We ran Boltzmann transport at a constant relaxation time (r2SCAN's bands fitted to HSE06's, with spin-orbit coupling) on Cu<sub>2</sub>InGaSeS<sub>3</sub> in P1 (temperature: 600, bands: hse06, doping: 19) and found that its Seebeck coefficient with 10¹⁹ electrons per cm³ at 600 K from the bands alone is -169 μV/K, its conductivity mass with 10¹⁹ electrons per cm³ at 600 K is 0.19 mₑ, its complexity factor with 10¹⁹ electrons per cm³ at 600 K is 0.8, its peak power factor with electrons at 600 K for 10 fs is 4.3 μW/(cm K²), its peak power factor with electrons at 600 K for 10 fs along the best axis is 4.4 μW/(cm K²) and its ratio of the best axis's peak power factor with electrons at 600 K to the worst axis's at that doping is 1.1.
We ran Boltzmann transport at a constant relaxation time (r2SCAN's bands fitted to HSE06's, with spin-orbit coupling) on Cu<sub>2</sub>HgSiSe<sub>2</sub>S<sub>2</sub> in C2 (temperature: 600, bands: hse06, doping: 19) and found that its Seebeck coefficient with 10¹⁹ electrons per cm³ at 600 K from the bands alone is -178 μV/K, its conductivity mass with 10¹⁹ electrons per cm³ at 600 K is 0.21 mₑ, its complexity factor with 10¹⁹ electrons per cm³ at 600 K is 0.8, its peak power factor with electrons at 600 K for 10 fs is 4.6 μW/(cm K²), its peak power factor with electrons at 600 K for 10 fs along the best axis is 5.5 μW/(cm K²) and its ratio of the best axis's peak power factor with electrons at 600 K to the worst axis's at that doping is 1.9.